DFT results

crystal & system & theory & remark & C_Q(¹⁷O) [MHz] \\
\hline
amorphous InGaZnO4 of low density (4.75 g/cm³) & O atom (bonded to 2 In and 1 Ga; 2.72 Å from the defect) at interstitial H (charge -1; as a hydroxyl; nearest metals Ga at 2.4 Å, Ga at 2.5 Å, Zn at 2.5 Å, Zn at 3.2 Å and In at 3.4 Å) & HSE06 on r2SCAN geometries & such values missed their lab check; a learned potential made the glass; metals trap two of the electrons, and in HSE06 such forms are almost never as stable as charge +1; includes a lasting rearrangement of the glass & 4.68 \\